Computed values

1. Y3ZnGe2 (Pnma): DFT-r2SCAN average Bader volume per Y atom 17.8 Å³, average Bader volume per Zn atom 21.3 Å³, average Bader volume per Ge atom 32.2 Å³
2. orthorhombic C8H9IO2 (Cmc21): r2SCAN+rVV10 energy above the convex hull 241 meV atom⁻¹, cohesive energy (E_coh) 4.66 eV per atom, mass density 2.04 g/cm^3, energy of formation including the spin-orbit interaction -0.166 eV per atom
3. orthorhombic IrMg2O8Pt (Cmmm): DFT-r2SCAN shear modulus 73.1 GPa, Young modulus 190 GPa, Poisson's ratio 0.30, mass density 7.16 g/cm^3, bulk modulus −V(∂P/∂V) 153 GPa, universal anisotropy index A^U 3.0
4. orthorhombic potassium calcium chloride (KCaCl3) (Cmcm): r2SCAN+rVV10 cell volume per atom 26.9 Å³ per atom